Computed values

NaCd2InS4 (I-42m, #121) (on the lattice of AgCd2InS4) was studied in PBEsol, where its arithmetic mean of the Voigt and Reuss shear moduli equals 10.11 GPa, its isotropic Young's modulus in the Voigt–Reuss–Hill (VRH) scheme equals 28.74 GPa, its elastic tensor component C11 equals 67.51 GPa, its elastic tensor component C12 equals 58.40 GPa and its elastic tensor component C13 equals 57.13 GPa. NiIr2Si2 (P-3m1) was studied in r2SCAN, where its volume per atom equals 13 A^3/atom. Within PET-OMAD-S (machine-learned potential), Ta3NbO6 (P-1, #2) (-1.2% uniaxial strain along [100]) is found to have a strain energy per atom of 1.585 meV per atom and a uniaxial stress (+ tensile, − compressive) of -3.038 GPa. Pt2Ni3B2 (C2/m, #12) was studied in r2SCAN, where its DOS near E_F (about ±0.2 eV) equals 0.452 states/eV per atom.